Calculated properties

triclinic Y3CuO6(110) surface (space group No. 2), 11.5 Å film | r²SCAN+D3(BJ) (remark: doubtful: it includes the strain energy of another functional's geometry) | surface energy: 1.4 J/m2
tetragonal ZrScTi2Ni8Al4 (space group No. 139) | v2-sregTM | density of states within about 0.4 eV of the Fermi level: 0.706 states/eV per atom
monoclinic Mn2SnS6 (space group No. 12), 2D sheet, 2 layers | PBEsol+DMFT | largest lasting moment of a d shell in the paramagnet: 3.220 μB | largest instantaneous moment of a d shell: 3.446 μB
tetragonal PdPtGe (space group No. 119), Pt-site Co (Co_Pt), 12.5% Co | r²SCAN+rVV10 | density of states within about 0.4 eV of the Fermi level: 0.384 states/eV per atom